* YNiPb (space group P6₃/mmc): HSE06 hybrid DFT C33 104.5 GPa, C44 53.72 GPa, ν_H 0.312, longitudinal wave velocity of the polycrystalline aggregate 3.826 km/s, speed of sound (shear waves, polycrystal) 2.002 km/s, Debye temperature derived from elastic moduli 240.9 K
* TiNbSi₂As₂ (space group P4mm): HSEsol C33 353.9 GPa, C44 99.36 GPa, ν_H 0.211, longitudinal wave velocity of the polycrystalline aggregate 7.191 km/s, speed of sound (shear waves, polycrystal) 4.354 km/s, Debye temperature derived from elastic moduli 576.4 K
* MgGeO₃ (space group R32): r2SCAN meta-GGA C33 386.9 GPa, C44 109.4 GPa, ν_H 0.260, longitudinal wave velocity of the polycrystalline aggregate 8.311 km/s, speed of sound (shear waves, polycrystal) 4.731 km/s, Debye temperature derived from elastic moduli 736.7 K; vs experiment: MgGeO3 (ilmenite structure, R-3): longitudinal speed of sound 7.97 km/s (polycrystal), transverse speed of sound 4.21 km/s (polycrystal)
* CsRbCdFeH₆ (space group P3m1): HSE06 hybrid DFT C33 136.8 GPa, C44 6.59 GPa, ν_H 0.257, longitudinal wave velocity of the polycrystalline aggregate 3.241 km/s, speed of sound (shear waves, polycrystal) 1.853 km/s, Debye temperature derived from elastic moduli 240.4 K